First-principles data

* monoclinic barium bismuth oxide [C2/m], N_O center (3-fold site), 16.7% N: revTPSS electronic DOS in a window of about ±0.4 eV centered on the Fermi energy 0.134 states/eV per atom
* MgAlB4 [Immm], neutral Va_Al center, 24-atom cell: DFT-PBEsol electronic DOS in a window of about ±0.4 eV centered on the Fermi energy 0.214 states/eV per atom
* ordered Hf0.5Ti0.5N [P4/mmm]: DFT (LDA) electronic DOS in a window of about ±0.4 eV centered on the Fermi energy 0.396 states/eV per atom, G_VRH 190.1 GPa, Hill Young's modulus EH 471.7 GPa, Poisson's ratio (Voigt–Reuss–Hill average) 0.241, polycrystalline P-wave velocity 7.348 km/s, polycrystalline shear wave velocity 4.294 km/s
* Pb2PF [R-3m], S substituting for P, 12.5% S: DFT-PBEsol (remark: doubtful) electronic DOS in a window of about ±0.4 eV centered on the Fermi energy 0.141 states/eV per atom
* MgAl [R-3m], Ge_Al center, 1 in 16: DFT-PBE electronic DOS in a window of about ±0.4 eV centered on the Fermi energy 0.434 states/eV per atom
* HfPtSe2Te2 [P3m1]: r2SCAN+D3(BJ) electronic DOS in a window of about ±0.4 eV centered on the Fermi energy 0.142 states/eV per atom
* ordered Hf0.4Zr0.6N [C2/m], C_N center (site 1 of 3), 20% C: DFT-PBEsol electronic DOS in a window of about ±0.4 eV centered on the Fermi energy 0.284 states/eV per atom
* C15 ZrV2, neutral Zr_V center, 24-atom cell: DFT-r2SCAN electronic DOS in a window of about ±0.4 eV centered on the Fermi energy 1.716 states/eV per atom
* NaAg2 [Fd-3m]: DFT-PBEsol electronic DOS in a window of about ±0.4 eV centered on the Fermi energy 0.276 states/eV per atom
* Ti3Nb2CN4 [Cm], neutral Va_Nb center (next to 2 C and 4 N), 30-atom cell: WC electronic DOS in a window of about ±0.4 eV centered on the Fermi energy 0.325 states/eV per atom
* Ti2NbCN2 [Amm2]: SCAN electronic DOS in a window of about ±0.4 eV centered on the Fermi energy 0.368 states/eV per atom
* W2C [P-31m], neutral W interstitial, 27-atom cell: DFT-PBE electronic DOS in a window of about ±0.4 eV centered on the Fermi energy 0.459 states/eV per atom
* Co2Ag [P-3m1]: DFT-PBE electronic DOS in a window of about ±0.4 eV centered on the Fermi energy 0.877 states/eV per atom, near-EF spin polarization -64.56 %, largest on-site spin moment 1.745 μB
* CoAg [P4/mmm]: DFT-r2SCAN electronic DOS in a window of about ±0.4 eV centered on the Fermi energy 0.576 states/eV per atom, near-EF spin polarization -53.68 %, largest on-site spin moment 2.051 μB
* Sc3InN [P4/mmm], O_N center, under -0.5% of biaxial strain in the (001) plane, 25% O: DFT-PBE electronic DOS in a window of about ±0.4 eV centered on the Fermi energy 0.513 states/eV per atom
* Si2CGe [R3m], P_C center, 1 in 7: DFT-PBEsol electronic DOS in a window of about ±0.4 eV centered on the Fermi energy 0.205 states/eV per atom
* Cu2OSe [C2], Sb_Se center, 1 in 8: DFT (LDA) electronic DOS in a window of about ±0.4 eV centered on the Fermi energy 0.383 states/eV per atom
* Ta6In5 [P63/mmc]: optB88-vdW electronic DOS in a window of about ±0.4 eV centered on the Fermi energy 0.520 states/eV per atom
* VWCN [R3m], O substituting for N, 25% O: PW91 electronic DOS in a window of about ±0.4 eV centered on the Fermi energy 0.521 states/eV per atom
* Pt2Ni6GeSi3 [Pm], neutral Va_Si center (site 2 of 3), 24-atom cell: DFT-PBEsol (remark: doubtful: the average over energy may be far from the value at the Fermi level itself, and can even change the other way) electronic DOS in a window of about ±0.4 eV centered on the Fermi energy 0.471 states/eV per atom
* Cs3VCr2F12 [Amm2]: DFT-r2SCAN electronic DOS in a window of about ±0.4 eV centered on the Fermi energy 0.168 states/eV per atom, near-EF spin polarization 100 %, largest on-site spin moment 2.341 μB
* Zn2CdSb2P4 [P-42m], Ga_Cd center, 1 in 4: DFT-r2SCAN electronic DOS in a window of about ±0.4 eV centered on the Fermi energy 0.222 states/eV per atom
* TaNbAsP [Imm2], Si_P center, 20% Si: PW91 electronic DOS in a window of about ±0.4 eV centered on the Fermi energy 0.302 states/eV per atom
* ordered Ta0.2Nb0.8N [P-6m2], C_N center (site 3 of 3), 20% C: DFT-r2SCAN electronic DOS in a window of about ±0.4 eV centered on the Fermi energy 0.305 states/eV per atom